{"formula": "an isolated pair of neutral Br and Bi atoms", "case": "lowest electronic state found, spin-unrestricted", "xc": "scalar-relativistic LDA", "remark": "unlike r2SCAN's", "net number of unpaired spins (0.4 Å apart)": 2}
{"formula": "free pair of neutral sodium and zinc atoms", "case": "lowest electronic state found, spin-unrestricted", "xc": "scalar-relativistic r2SCAN", "net number of unpaired spins (1 Å apart)": 1, "net number of unpaired spins (1.1 Å apart)": 1, "net number of unpaired spins (1.2 Å apart)": 1, "net number of unpaired spins (1.3 Å apart)": 1, "net number of unpaired spins (1.4 Å apart)": 1, "net number of unpaired spins (1.5 Å apart)": 1}
{"formula": "free pair of neutral scandium and thallium atoms", "case": "lowest electronic state found, spin-unrestricted", "xc": "scalar-relativistic CCSD(T)", "remark": "unlike r2SCAN's", "net number of unpaired spins (1.2 Å apart)": 2, "net number of unpaired spins (1.6 Å apart)": 2}
{"formula": "free pair of neutral germanium and lead atoms", "case": "lowest electronic state found, spin-unrestricted", "xc": "scalar-relativistic r2SCAN", "net number of unpaired spins (1 Å apart)": 0.00, "net number of unpaired spins (1.1 Å apart)": 0.00, "net number of unpaired spins (1.2 Å apart)": 0.00, "net number of unpaired spins (1.3 Å apart)": 0.00, "net number of unpaired spins (1.4 Å apart)": 0.00, "net number of unpaired spins (1.5 Å apart)": 0.00}
{"formula": "free pair of neutral aluminum and barium atoms", "case": "lowest electronic state found, spin-unrestricted", "xc": "scalar-relativistic LDA", "remark": "unlike r2SCAN's", "net number of unpaired spins (0.8 Å apart)": 3, "net number of unpaired spins (0.9 Å apart)": 3, "net number of unpaired spins (1 Å apart)": 3}
{"formula": "an isolated pair of neutral Rb and Zr atoms", "case": "lowest electronic state found, spin-unrestricted", "xc": "scalar-relativistic r2SCAN", "net number of unpaired spins (0.7 Å apart)": 3, "net number of unpaired spins (0.8 Å apart)": 3, "net number of unpaired spins (0.9 Å apart)": 3, "net number of unpaired spins (1 Å apart)": 3, "net number of unpaired spins (1.1 Å apart)": 1, "net number of unpaired spins (1.2 Å apart)": 1}
{"formula": "an isolated pair of neutral Ge and Ta atoms", "case": "lowest electronic state found, spin-unrestricted", "xc": "scalar-relativistic r2SCAN", "net number of unpaired spins (0.35 Å apart)": 1, "net number of unpaired spins (0.4 Å apart)": 1, "net number of unpaired spins (0.45 Å apart)": 1, "net number of unpaired spins (0.5 Å apart)": 1, "net number of unpaired spins (0.6 Å apart)": 1, "net number of unpaired spins (0.7 Å apart)": 1}
{"formula": "free pair of neutral krypton and molybdenum atoms", "case": "lowest electronic state found, spin-unrestricted", "xc": "scalar-relativistic r2SCAN", "net number of unpaired spins (3.5 Å apart)": 6}
{"formula": "free pair of neutral argon and nickel atoms", "case": "lowest electronic state found, spin-unrestricted", "xc": "scalar-relativistic r2SCAN", "net number of unpaired spins (2 Å apart)": 2, "net number of unpaired spins (2.2 Å apart)": 2, "net number of unpaired spins (2.4 Å apart)": 2, "net number of unpaired spins (2.6 Å apart)": 2, "net number of unpaired spins (2.8 Å apart)": 2}
{"formula": "free pair of neutral copper and lanthanum atoms", "case": "lowest electronic state found, spin-unrestricted", "xc": "scalar-relativistic Hartree-Fock", "remark": "unlike r2SCAN's", "net number of unpaired spins (0.3 Å apart)": 2, "net number of unpaired spins (0.35 Å apart)": 2, "net number of unpaired spins (0.4 Å apart)": 2}
{"formula": "free pair of neutral chlorine and iron atoms", "case": "lowest electronic state found, spin-unrestricted", "xc": "scalar-relativistic r2SCAN", "net number of unpaired spins (1.1 Å apart)": 3, "net number of unpaired spins (1.2 Å apart)": 3, "net number of unpaired spins (1.3 Å apart)": 3, "net number of unpaired spins (1.4 Å apart)": 3, "net number of unpaired spins (1.5 Å apart)": 3, "net number of unpaired spins (1.6 Å apart)": 3}
{"formula": "free pair of neutral oxygen and molybdenum atoms", "case": "lowest electronic state found, spin-unrestricted", "xc": "scalar-relativistic LDA", "remark": "unlike r2SCAN's", "net number of unpaired spins (0.15 Å apart)": 0.00, "net number of unpaired spins (0.8 Å apart)": 0.00, "net number of unpaired spins (1.5 Å apart)": 2}
{"formula": "free pair of neutral helium and tin atoms", "case": "lowest electronic state found, spin-unrestricted", "xc": "scalar-relativistic r2SCAN", "net number of unpaired spins (0.8 Å apart)": 2, "net number of unpaired spins (0.9 Å apart)": 2, "net number of unpaired spins (1 Å apart)": 2, "net number of unpaired spins (1.1 Å apart)": 2, "net number of unpaired spins (1.2 Å apart)": 2, "net number of unpaired spins (1.3 Å apart)": 2}
{"formula": "an isolated pair of neutral Co atoms", "case": "lowest electronic state found, spin-unrestricted", "xc": "scalar-relativistic ωB97M-V", "remark": "unlike r2SCAN's", "net number of unpaired spins (1.4 Å apart)": 2, "net number of unpaired spins (1.8 Å apart)": 4, "net number of unpaired spins (2 Å apart)": 0.00}
{"formula": "free pair of neutral carbon and scandium atoms", "case": "lowest electronic state found, spin-unrestricted", "xc": "scalar-relativistic Hartree-Fock", "remark": "unlike r2SCAN's", "net number of unpaired spins (0.15 Å apart)": 3, "net number of unpaired spins (0.2 Å apart)": 1, "net number of unpaired spins (1.5 Å apart)": 3}
{"formula": "free pair of neutral zirconium and tellurium atoms", "case": "lowest electronic state found, spin-unrestricted", "xc": "scalar-relativistic r2SCAN", "net number of unpaired spins (0.8 Å apart)": 0.00, "net number of unpaired spins (0.9 Å apart)": 0.00, "net number of unpaired spins (1 Å apart)": 0.00, "net number of unpaired spins (1.1 Å apart)": 0.00, "net number of unpaired spins (1.2 Å apart)": 2, "net number of unpaired spins (1.3 Å apart)": 2}
{"formula": "free pair of neutral helium and iridium atoms", "case": "lowest electronic state found, spin-unrestricted", "xc": "scalar-relativistic Hartree-Fock", "remark": "unlike r2SCAN's", "net number of unpaired spins (1.5 Å apart)": 3, "net number of unpaired spins (1.6 Å apart)": 3}
{"formula": "free pair of neutral lithium and copper atoms", "case": "lowest electronic state found, spin-unrestricted", "xc": "scalar-relativistic LDA", "remark": "unlike r2SCAN's", "net number of unpaired spins (0.25 Å apart)": 0.00, "net number of unpaired spins (0.3 Å apart)": 0.00, "net number of unpaired spins (0.35 Å apart)": 0.00, "net number of unpaired spins (0.4 Å apart)": 0.00, "net number of unpaired spins (0.45 Å apart)": 0.00, "net number of unpaired spins (0.5 Å apart)": 0.00}
{"formula": "free pair of neutral niobium and lutetium atoms", "case": "lowest electronic state found, spin-unrestricted", "xc": "scalar-relativistic r2SCAN", "net number of unpaired spins (2 Å apart)": 2, "net number of unpaired spins (2.2 Å apart)": 2}
{"formula": "neutral Cu atom interacting with a second neutral Cu atom in vacuum", "case": "lowest electronic state found, spin-unrestricted", "xc": "scalar-relativistic r2SCAN", "net number of unpaired spins (1.4 Å apart)": 0.00, "net number of unpaired spins (1.5 Å apart)": 0.00, "net number of unpaired spins (1.6 Å apart)": 0.00, "net number of unpaired spins (1.8 Å apart)": 0.00, "net number of unpaired spins (2 Å apart)": 0.00}
{"formula": "free pair of neutral tellurium and tungsten atoms", "case": "lowest electronic state found, spin-unrestricted", "xc": "scalar-relativistic LDA", "remark": "unlike r2SCAN's", "net number of unpaired spins (0.45 Å apart)": 2, "net number of unpaired spins (1.6 Å apart)": 2, "net number of unpaired spins (1.8 Å apart)": 2, "net number of unpaired spins (2 Å apart)": 2, "net number of unpaired spins (2.2 Å apart)": 2, "net number of unpaired spins (2.4 Å apart)": 2}
{"formula": "free pair of neutral germanium and indium atoms", "case": "lowest electronic state found, spin-unrestricted", "xc": "scalar-relativistic ωB97M-V", "remark": "unlike r2SCAN's", "net number of unpaired spins (0.35 Å apart)": 3}
{"formula": "free pair of neutral phosphorus and iron atoms", "case": "lowest electronic state found, spin-unrestricted", "xc": "scalar-relativistic r2SCAN", "net number of unpaired spins (1.1 Å apart)": 1, "net number of unpaired spins (1.2 Å apart)": 3, "net number of unpaired spins (1.3 Å apart)": 1, "net number of unpaired spins (1.4 Å apart)": 1, "net number of unpaired spins (1.5 Å apart)": 1, "net number of unpaired spins (1.6 Å apart)": 1}
{"formula": "free pair of neutral arsenic and technetium atoms", "case": "lowest electronic state found, spin-unrestricted", "xc": "scalar-relativistic LDA", "remark": "unlike r2SCAN's", "net number of unpaired spins (0.3 Å apart)": 2, "net number of unpaired spins (0.5 Å apart)": 0.00, "net number of unpaired spins (1.3 Å apart)": 0.00, "net number of unpaired spins (2 Å apart)": 2, "net number of unpaired spins (2.2 Å apart)": 2}
{"formula": "free pair of neutral lutetium and gold atoms", "case": "lowest electronic state found, spin-unrestricted", "xc": "scalar-relativistic MP2", "remark": "unlike r2SCAN's", "net number of unpaired spins (0.45 Å apart)": 0.00}
{"formula": "free pair of neutral tantalum and gold atoms", "case": "lowest electronic state found, spin-unrestricted", "xc": "scalar-relativistic Hartree-Fock", "remark": "unlike r2SCAN's", "net number of unpaired spins (0.7 Å apart)": 4}
{"formula": "free pair of neutral rhodium and tellurium atoms", "case": "lowest electronic state found, spin-unrestricted", "xc": "scalar-relativistic r2SCAN", "remark": "spin-contaminated, so the true ground state's may differ", "net number of unpaired spins (0.5 Å apart)": 1, "net number of unpaired spins (0.7 Å apart)": 1}
{"formula": "free pair of neutral beryllium and tungsten atoms", "case": "lowest electronic state found, spin-unrestricted", "xc": "scalar-relativistic r2SCAN", "net number of unpaired spins (0.15 Å apart)": 2, "net number of unpaired spins (0.2 Å apart)": 2, "net number of unpaired spins (0.4 Å apart)": 2, "net number of unpaired spins (0.45 Å apart)": 2, "net number of unpaired spins (0.5 Å apart)": 2, "net number of unpaired spins (0.6 Å apart)": 2}
{"formula": "free pair of neutral aluminum and ruthenium atoms", "case": "lowest electronic state found, spin-unrestricted", "xc": "scalar-relativistic MP2", "remark": "unlike r2SCAN's", "net number of unpaired spins (2 Å apart)": 3}
{"formula": "an isolated pair of neutral C and Cd atoms", "case": "lowest electronic state found, spin-unrestricted", "xc": "scalar-relativistic MP2", "remark": "unlike r2SCAN's", "net number of unpaired spins (0.15 Å apart)": 0.00}
{"formula": "free pair of neutral chlorine and gold atoms", "case": "lowest electronic state found, spin-unrestricted", "xc": "scalar-relativistic Hartree-Fock", "remark": "unlike r2SCAN's", "net number of unpaired spins (0.7 Å apart)": 2}
{"formula": "an isolated pair of neutral Zn and Ba atoms", "case": "lowest electronic state found, spin-unrestricted", "xc": "scalar-relativistic LDA", "remark": "unlike r2SCAN's", "net number of unpaired spins (0.3 Å apart)": 2, "net number of unpaired spins (0.35 Å apart)": 2, "net number of unpaired spins (0.4 Å apart)": 2, "net number of unpaired spins (0.6 Å apart)": 2, "net number of unpaired spins (3 Å apart)": 0.00, "net number of unpaired spins (3.25 Å apart)": 0.00}